Calculated properties

Calculations on C at an interstitial site (C$_{i}$) in monoclinic hafnia [P2$_{1}$/c, no. 14] (spin magnetic moments of 1 and 0 μB in charge states +1 and 0, respectively) with HISS (remark: the host also self-traps holes; such barriers missed their lab check, and real ones can be far lower) yield a Marcus capture barrier (hole capture at charge 0) of 1.13 eV. Calculations on Si-site Ag (Ag$_{Si}$) in 4H-silicon carbide (at the h site of Si, total magnetic moment 3 μ_B for q = 0 and 2 μ_B for q = -1) with DFT (r2SCAN) (remark: the spin is unsure; such barriers missed their lab check, and real ones can be far lower) yield a Marcus capture barrier (electron capture at charge 0) of 1.45 eV, a classical capture barrier from the configuration-coordinate curves (hole capture at charge -1) of 1.01 eV and a Marcus capture barrier (hole capture at charge -1) of 0.88 eV. With DD-r²SCAN, we obtain for the Zn–vacancy pair (Zn$_{Si}$–v$_{Si}$) in silicon-I (spin magnetic moments of 0 and 1 μB in charge states 0 and -1, respectively) (remark: it has rearranged away from the named sites; such barriers missed their lab check, and real ones can be far lower) a Marcus capture barrier (electron capture at charge 0) of 1.15 eV.